Computed values

Within HSE06, a defect pair of substitutional Cl on the C site and substitutional Ti on the Si site in 4H-SiC in P6$_3$mc, #186 (4H polytype, charge 0, spin 1/2, on the quasi-cubic site of C and the quasi-cubic site of Si, about Cs symmetry, nucleus: Si with 4 C at 1.83 to 1.90 Å, 3.23 Å from the atom with the most spin, mean of 2 alike) (remark: the ground state is unsure; the isotropic part lacks core polarization) is found to have an isotropic hyperfine constant a(²⁹Si) of -10.8 MHz and an axial component b of the ²⁹Si hyperfine tensor (A∥ = a + 2b) of -0.96 MHz. Within HSE06, interstitial vanadium (V, which isn't a vacancy) in zinc-blende SiGe in F-43m (an ordered alloy, charge 0, spin 1/2, about C3v symmetry, nucleus: Si with 4 Ge at 2.40 Å, 8.21 Å from the atom with the most spin, mean of 6 alike) (remark: the ground state is unsure; the isotropic part lacks core polarization) is found to have an isotropic hyperfine constant a(²⁹Si) of 6.53 MHz and an axial component b of the ²⁹Si hyperfine tensor (A∥ = a + 2b) of 0.17 MHz. Within PBEsol on HSE06 geometries, vanadium (V, which isn't a vacancy) on Hf's site in HfSiO4 in I41/amd (charge 0, spin 1/2, about D2d symmetry, nucleus: Si with 4 O at 1.63 Å, 3.55 Å from the atom with the most spin, mean of 4 alike) (remark: the isotropic part lacks core polarization) is found to have an isotropic hyperfine constant a(²⁹Si) of 1.55 MHz and an axial component b of the ²⁹Si hyperfine tensor (A∥ = a + 2b) of 0.24 MHz. Within PBEsol on HSE06 geometries, a defect pair of substitutional F on the O site and substitutional P on the Si site in sinoite (Si$_2$N$_2$O) (charge -1, spin 1/2, about C1 symmetry, nucleus: Si with 1 O at 1.63 Å and 3 N at 1.71 to 1.75 Å, 3.09 Å from the atom with the most spin) (remark: this charge is never the stable one; the isotropic part lacks core polarization) is found to have an isotropic hyperfine constant a(²⁹Si) of -92.9 MHz and an axial component b of the ²⁹Si hyperfine tensor (A∥ = a + 2b) of -3.64 MHz. A defect pair of substitutional Zr on the Si site and a F interstitial in quartz (SiO$_2$) in P3$_2$21, #154 (charge 0, spin 1/2, about C1 symmetry, nucleus: Si with 4 O at 1.60 to 1.67 Å, 1.67 Å from the atom with the most spin) was studied in r2SCAN on HSE06 geometries (remark: the isotropic part lacks core polarization), where its isotropic hyperfine constant a(²⁹Si) equals 21.2 MHz and its axial component b of the ²⁹Si hyperfine tensor (A∥ = a + 2b) equals -0.80 MHz. Within DD-PBE0 on HSE06 geometries, a defect pair of a Ga substitutional and a Te substitutional in Si (charge 0, spin 1/2, about C3v symmetry, nucleus: Si with 4 Si at 2.36 Å, 4.48 Å from the atom with the most spin, mean of 3 alike, the lower in isotropic coupling's size of 2 such) (remark: the cell is far too small for this state; sensitive to the k-mesh; the isotropic part lacks core polarization) is found to have an isotropic hyperfine constant a(²⁹Si) of -13.5 MHz and an axial component b of the ²⁹Si hyperfine tensor (A∥ = a + 2b) of -0.12 MHz. Within r2SCAN on HSE06 geometries, C on O's site next to Si on Hf's site in HfO2 in Pca21 (charge -1, spin 1/2, on the O site with 4 Hf at a mean 2.18 Å, about C1 symmetry, nucleus: Si with 3 O at 1.68 to 1.74 Å and 1 C at 1.86 Å, part of the defect, 1.86 Å from the atom with the most spin) (remark: this charge is never the stable one; the electron may be partly the host's own; the isotropic part lacks core polarization) is found to have an isotropic hyperfine constant a(²⁹Si) of 42.9 MHz and an axial component b of the ²⁹Si hyperfine tensor (A∥ = a + 2b) of -1.14 MHz.